{"compound": "tetragonal RbAlTe2", "space_group": "No. 140", "method": "r²SCAN+rVV10", "Wulff-averaged surface energy [J m-2]": 0.34, "fractional area of the dominant set of symmetry-equivalent faces on the Wulff polyhedron [%]": 35, "flatness of the crystal's equilibrium form": 1, "elongation of the Wulff shape": 1.63, "Wulff crystal sphericity": 0.93, "E_f of a 5 nm nanoparticle [eV atom⁻¹]": -0.872}
{"compound": "trigonal CsHf9In2Bi3", "space_group": "No. 164", "method": "r²SCAN+rVV10", "Wulff-averaged surface energy [J m-2]": 0.39, "fractional area of the dominant set of symmetry-equivalent faces on the Wulff polyhedron [%]": 81, "flatness of the crystal's equilibrium form": 7.71, "elongation of the Wulff shape": 1, "Wulff crystal sphericity": 0.49, "E_f of a 5 nm nanoparticle [eV atom⁻¹]": -0.116}
{"compound": "orthorhombic Sr4Pd", "space_group": "No. 65", "method": "r²SCAN+rVV10", "Wulff-averaged surface energy [J m-2]": 0.46, "fractional area of the dominant set of symmetry-equivalent faces on the Wulff polyhedron [%]": 42, "flatness of the crystal's equilibrium form": 1.33, "elongation of the Wulff shape": 1.21, "Wulff crystal sphericity": 0.91, "E_f of a 5 nm nanoparticle [eV atom⁻¹]": -0.096}
{"compound": "tetragonal NaNb3Bi2", "space_group": "No. 123", "method": "r2SCAN meta-GGA", "Wulff-averaged surface energy [J m-2]": 0.66, "fractional area of the dominant set of symmetry-equivalent faces on the Wulff polyhedron [%]": 43, "flatness of the crystal's equilibrium form": 1.78, "elongation of the Wulff shape": 1, "E_f of a 5 nm nanoparticle [eV atom⁻¹]": -0.043}
{"compound": "cubic ScHf3N4", "space_group": "No. 221", "system": "face: (5 1 1)", "method": "r2SCAN meta-GGA", "Wulff-averaged surface energy [J m-2]": 1.63, "fractional area of the dominant set of symmetry-equivalent faces on the Wulff polyhedron [%]": 98, "flatness of the crystal's equilibrium form": 1, "elongation of the Wulff shape": 1, "Wulff crystal sphericity": 0.81, "E_f of a 5 nm nanoparticle [eV atom⁻¹]": -1.833}
{"compound": "Nd4Si4O5N6", "space_group": "P213", "method": "r2SCAN meta-GGA", "remark": "with most of the surface rearranged", "Wulff-averaged surface energy [J m-2]": 1.66, "flatness of the crystal's equilibrium form": 1, "elongation of the Wulff shape": 1, "Wulff crystal sphericity": 0.94, "E_f of a 5 nm nanoparticle [eV atom⁻¹]": -2.164}
{"compound": "NaNbO3", "space_group": "P-1", "method": "r2SCAN meta-GGA", "remark": "with most of the surface rearranged", "Wulff-averaged surface energy [J m-2]": 0.41, "fractional area of the dominant set of symmetry-equivalent faces on the Wulff polyhedron [%]": 33, "flatness of the crystal's equilibrium form": 1.39, "elongation of the Wulff shape": 2.08, "Wulff crystal sphericity": 0.81, "E_f of a 5 nm nanoparticle [eV atom⁻¹]": -2.627}
{"compound": "tetragonal Zr2Ge2SbTe", "space_group": "No. 129", "method": "r²SCAN+rVV10", "Wulff-averaged surface energy [J m-2]": 0.58, "fractional area of the dominant set of symmetry-equivalent faces on the Wulff polyhedron [%]": 71, "flatness of the crystal's equilibrium form": 4.94, "elongation of the Wulff shape": 1, "Wulff crystal sphericity": 0.63, "E_f of a 5 nm nanoparticle [eV atom⁻¹]": -0.652}